DFT results

Task: estimate the r²SCAN+D3(BJ)-ATM result for AgAlCl3Br (P1) (remark: doubtful: it includes the strain energy of another functional's geometry).
Answer: energy of formation -1.38 eV per atom

Q: What does GGA-PBEsol give for Cu4ZnGe2 (copper zinc germanide) (P4/mmm, #123)?
A: The energy of formation is 0.06 eV per atom.

Q: What does r²SCAN+D4 give for LiSrCuCl6 (lithium strontium copper chloride) (P312, #149)?
A: The energy of formation is -1.63 eV per atom.

Task: estimate the r²SCAN result for TiPt2In (Fm-3m).
Answer: energy of formation -0.75 eV per atom

Task: estimate the MS2 result for ScAsO4 (I4_1/a, #88) (remark: doubtful: it includes the strain energy of another functional's geometry).
Answer: energy of formation -2.31 eV per atom

Task: estimate the HSE result for In2IBr (C2/m, #12) (remark: doubtful: it includes the strain energy of another functional's geometry).
Answer: energy of formation -0.60 eV per atom

Task: estimate the PET-OMAD-S (machine-learned potential) result for K2SCl4I2 (I4/m, #87).
Answer: energy of formation -0.94 eV per atom

Q: What does HSE give for Sn5SiC2 (R3m, #160)?
A: The energy of formation is 0.66 eV per atom.

Task: estimate the SevenNet-0 (machine-learned potential) result for Nb2IrZn (P4/mmm) (remark: doubtful: it relaxed to a cell whose proportions differ from the given one's by over 8%).
Answer: energy of formation -0.20 eV per atom

Task: estimate the TM result for intermetallic CuTiSn (P6_3mc, #186) (remark: doubtful: it includes the strain energy of another functional's geometry).
Answer: energy of formation -0.33 eV per atom

Q: What does PET-OMat-S (machine-learned potential) give for Hf2N2Se (P63/mmc)?
A: The energy of formation is -1.73 eV per atom.

Q: What does GGA-PBEsol give for intermetallic YScW10 (C2/m, #12)?
A: The energy of formation is 0.20 eV per atom.